DFT results

compound & case & functional & permanent electric dipole moment [D] \\
\hline
gaseous TiI4 & name: titanium tetraiodide & ωB97M-V without VV10//ωB97X-D3(BJ) & 0.00 \\